According to DFT-PBEsol, the (301) surface of Ca5PtSi2 (I4/mcm) has a surface energy per unit area of 0.79 J m⁻².

At the DFT-PBEsol level, a (010)-oriented CoZn surface (Pnma) shows a surface energy per unit area of 1.63 J m⁻².

At the DFT (r2SCAN) level, a (010)-oriented CeMgScN3 surface (Imm2) shows a surface energy per unit area of 1.16 J m⁻².

At the DFT (r2SCAN) level, the (110) surface of Ti3W5Co2 (P4/mmm) shows a surface energy per unit area of 2.92 J m⁻².

According to r²SCAN+rVV10, a (041)-oriented InGaGe2Te surface (C222_1) has a surface energy per unit area of 0.70 J m⁻².

According to r²SCAN+rVV10, a (100)-oriented ZnGeSb2 surface (P2_1/c) has a surface energy per unit area of 0.48 J m⁻².

According to DFT (r2SCAN), a (10-11)-oriented Sc2BiTe surface (P6_3/mmc) has a surface energy per unit area of 0.72 J m⁻².

According to DFT (r2SCAN), a (312)-oriented InAl4N5 surface (I-4) has a surface energy per unit area of 2.27 J m⁻².

According to DFT (r2SCAN), a (111)-oriented CdTeO2F2 surface (Cmcm) (remark: perhaps lowered by a distortion) has a surface energy per unit area of 0.44 J m⁻².

At the DFT (r2SCAN) level, a (201)-oriented Lu2Ni9Al surface (Cmmm) shows a surface energy per unit area of 2.18 J m⁻².

According to DFT (r2SCAN), the (310) surface of Ti2Mn3CoGa2 (Pn-3m) has a surface energy per unit area of 1.91 J m⁻².

At the r²SCAN+U level, the (100) surface of NiIrSbO6 (P42nm) shows a surface energy per unit area of 1.62 J m⁻².

According to DFT (r2SCAN), a (11-21)-oriented Hf2ZrTaFe8 surface (P3m1) has a surface energy per unit area of 2.69 J m⁻².

According to r²SCAN+U, a (100)-oriented KSrTiOsO6 surface (F-43m) has a surface energy per unit area of 1.23 J m⁻².

According to DFT (r2SCAN), a (110)-oriented Al3BO6 surface (P-1) has a surface energy per unit area of 0.66 J m⁻².

At the DFT (r2SCAN) level, a (01-12)-oriented La2Re3O9 surface (P-3c1) (remark: may be polar) shows a surface energy per unit area of 1.39 J m⁻².

According to DFT-PBEsol, a (331)-oriented TiTaCo6 surface (Fm-3m) (nonmagnetic calculation) has a surface energy per unit area of 3.31 J m⁻².

According to DFT (r2SCAN), a (001)-oriented Sc3Zr2Co4Pd6Al5 surface (I-4m2) has a surface energy per unit area of 1.70 J m⁻².

At the r²SCAN+rVV10 level, a (10-1)-oriented SrCaAg2Bi2 surface (P2_1/m) shows a surface energy per unit area of 0.79 J m⁻².

According to r²SCAN+rVV10, a (111)-oriented CuSe4S2Br2 surface (P-1) has a surface energy per unit area of 0.18 J m⁻².

According to r²SCAN+U, a (011)-oriented surface of CaFeO(AsO4) (P2_12_12_1) (remark: perhaps lowered by a distortion) has a surface energy per unit area of 0.87 J m⁻².

According to r²SCAN+U, a (110)-oriented Mn2MoF7 surface (C2) (remark: may be polar) has a surface energy per unit area of 0.66 J m⁻².

According to DFT (r2SCAN), the (201) surface of Y2BeAl2O7 (P-421m) has a surface energy per unit area of 1.23 J m⁻².

According to DFT (r2SCAN), a (20-21)-oriented Y2BO3N surface (P3m1) (remark: may be polar) has a surface energy per unit area of 1.26 J m⁻².